Task: estimate the SCAN result for Hf2TaB6 in P6/mmm.
Answer: ΔHf -0.90 eV per atom

Task: estimate the HISS result for cubic intermetallic ScRu2 in Fd-3m.
Answer: Hill-averaged Poisson ratio 0.396, speed of sound (longitudinal, polycrystalline) 5.708 km/s, shear sound speed (polycrystalline) 2.372 km/s and θD from the mean sound velocity 318.0 K

Task: estimate the PBEsol result for Mg4HgO5 in I4/m.
Answer: ΔHf -2.21 eV per atom

Q: What does r²SCAN give for monoclinic MnPtSi2 (manganese platinum silicide) in P21 (remark: doubtful: it includes the strain energy of another functional's geometry)?
A: The ΔHf is -0.33 eV per atom.

Q: What does PET-OMAD-S (machine-learned potential) give for monoclinic Sb4AlN3As2 in Cm?
A: The ΔHf is 0.13 eV per atom.

Experimentally, SeO2 (P42/mbc) has a formation enthalpy of -226 kJ/mol.
Q: What does rev-vdW-DF2 give for monoclinic SeO2 in P21?
A: The ΔHf is -0.78 eV per atom.

Q: What does PBEsol give for trigonal CoIrF6 (cobalt iridium fluoride) in P-3?
A: The DOS within ~0.4 eV of EF is 0.600 states/eV per atom, the spin polarization around the Fermi energy is -55.05 %, the largest single-site spin moment (m_max) is 2.672 Bohr magnetons and the E − E(R-3 ordering) is 36.49 meV per atom.

Task: estimate the SevenNet-l3i5 (machine-learned potential) result for tetragonal ordered Mg3Ga0.5Al0.5 in P4/mmm.
Answer: volume 20.8 Å^3/atom

Task: estimate the PBEsol result for trigonal intermetallic Mg2Y3In in P-3m1.
Answer: C33 121.6 GPa, C44 26.26 GPa, Hill-averaged Poisson ratio 0.258, speed of sound (longitudinal, polycrystalline) 4.489 km/s, shear sound speed (polycrystalline) 2.563 km/s and θD from the mean sound velocity 286.7 K

Task: estimate the EAM (force field) result for cubic intermetallic Ni2AgPb in Fm-3m.
Answer: volume 17.3 Å^3/atom

Task: estimate the HSE12 result for tetragonal SbOBr in P4/nmm (biaxially strained by +1.5% in the (001) plane).
Answer: calculated direct band gap 3.169 eV and reciprocal of the direction-averaged inverse hole effective mass 0.719 m0

Q: What does SevenNet-0 (machine-learned potential) give for hexagonal MgAl2N (magnesium aluminum nitride) in P63/mmc (remark: doubtful: it relaxed to a cell whose proportions differ from the given one's by over 8%)?
A: The lowest optical phonon frequency at Γ (imaginary shown as negative) is 26.02 1/cm.

Q: What does r2SCAN+D3(BJ) give for 1T-SiTe2 (uniaxially strained by -1.2% along [1-100])?
A: The calculated bandgap energy is 0.00 eV.

Q: What does LDA give for rhombohedral PtV2Ge4 (platinum vanadium germanide) in R-3m (same cell size and shape as PtNi2Ge4)?
A: The net magnetic moment μ is 0.00 μ_B/atom.

Task: estimate the r2SCAN+D3(BJ) result for triclinic C8H26Al2N4 in P-1 (remark: doubtful: the cell isn't fully relaxed).
Answer: volume 8.2 Å^3/atom

Task: estimate the HSE06+D3 result for HfZrSeO5 in Pm.
Answer: minimum distance from Hf to its nearest neighbors 2.136 Å and longest Hf–X distance (X = first-shell neighbor) 2.193 Å